Simulation summary

formula  space group  system  functional  result
B11 TiAu  P4/nmm  -  HSE12  near-Fermi-level density of states (DOS, window half-width ≈ 0.4 eV) 0.334 states/eV per atom
NbWIrO₉  P3  -  DFT (LDA)  near-Fermi-level density of states (DOS, window half-width ≈ 0.4 eV) 0.378 states/eV per atom
SrLaRu2Si2  P4mm  -  rSCAN  near-Fermi-level density of states (DOS, window half-width ≈ 0.4 eV) 0.592 states/eV per atom
KBa₃Nb₄O₁₂  P4/mmm  point defect Nbᵢ⁰, 40-atom cell  hybrid DFT (HSE06)  near-Fermi-level density of states (DOS, window half-width ≈ 0.4 eV) 0.220 states/eV per atom
AlB2-type chromium diboride  -  point defect Sn_Cr, 5.56% Sn  hybrid DFT (HSE06)  near-Fermi-level density of states (DOS, window half-width ≈ 0.4 eV) 0.176 states/eV per atom; spin polarization ratio near the Fermi energy 14.72 %; total magnetization of the cell 39.56 Bohr magnetons; maximum spin magnetic moment on a single atom 2.533 Bohr magnetons
Hf₃Nb₃Pd₄Al₆  Amm2  -  mBEEF  near-Fermi-level density of states (DOS, window half-width ≈ 0.4 eV) 0.548 states/eV per atom
NbMo3S4Se4  P-6m2  neutral S-on-Se antisite (next to 3 Mo), 36-atom cell  HSE06+D3(BJ)  near-Fermi-level density of states (DOS, window half-width ≈ 0.4 eV) 0.172 states/eV per atom
Cu2C3S3  P-1  Ru substituting for Cu (site 2 of 3), 12.5% Ru  hybrid DFT (HSE06)  near-Fermi-level density of states (DOS, window half-width ≈ 0.4 eV) 0.186 states/eV per atom
Ti₈CuNi₂Pt  I4/mmm  -  DFT (LDA)  near-Fermi-level density of states (DOS, window half-width ≈ 0.4 eV) 0.865 states/eV per atom
cubic perovskite strontium ferrate(IV)  Pm3̄m  point defect Ba_Sr, 1 in 7  r²SCAN+rVV10  near-Fermi-level density of states (DOS, window half-width ≈ 0.4 eV) 0.161 states/eV per atom; spin polarization ratio near the Fermi energy 16.06 %; total magnetization of the cell 27.55 Bohr magnetons; maximum spin magnetic moment on a single atom 3.357 Bohr magnetons
YPt2Al3  P-3m1  Zn substituting for Al, 1 in 27  HISS  near-Fermi-level density of states (DOS, window half-width ≈ 0.4 eV) 0.288 states/eV per atom
V₅Al  C2/m  point defect Mo_V (site 1 of 3), 1 in 20  vdW-DF3-opt1  near-Fermi-level density of states (DOS, window half-width ≈ 0.4 eV) 1.112 states/eV per atom
Zr₂Te  C2/m  -  hybrid DFT (HSE06)  near-Fermi-level density of states (DOS, window half-width ≈ 0.4 eV) 0.538 states/eV per atom
La₂Ag₂Al₃  C2/m  point defect Ni_Al (5-fold site), 1 in 12  DFT (r2SCAN)  near-Fermi-level density of states (DOS, window half-width ≈ 0.4 eV) 0.597 states/eV per atom
BaAlP₂O₈  P3̄m1  -  optB88-vdW  near-Fermi-level density of states (DOS, window half-width ≈ 0.4 eV) 0.510 states/eV per atom
TaWRu₆  P4/mmm  point defect Bᵢ⁰, 32-atom cell  DFT-PBEsol  near-Fermi-level density of states (DOS, window half-width ≈ 0.4 eV) 0.891 states/eV per atom